First-principles data

At the MS0 level, the cesium manganese iodide Cs₂MnI₆ in Fm-3m shows a net moment of 0.33 μB per atom.